First-principles data

| formula | symmetry | case | functional | remark | result |
|---|---|---|---|---|---|
| CrSbF6 | No. 148 | sheared by +4.5% between the [1-100] and [0001] axes | DFT-PBEsol | without LO-TO splitting | highest optical phonon frequency at Γ 556 1/cm |
| TiMo2Sb | Ama2 | - | PET-OMat-S (machine-learned potential) | - | E_form -0.2 eV/atom |